Computed values

* InGaZnO4 (amorphous), O atom (bonded to 2 In, 1 Ga and 1 Zn; 2.47 Å from the defect) at interstitial H (charge -1; as H on metal; nearest metals Ga at 1.8 Å, In at 2.0 Å, Ga at 2.9 Å, In at 2.9 Å and In at 3.0 Å): LAK on r2SCAN geometries (remark: such values missed their lab check; a learned potential made the glass; usually not the lowest form at this charge) quadrupole coupling C_Q of ¹⁷O -3.17 MHz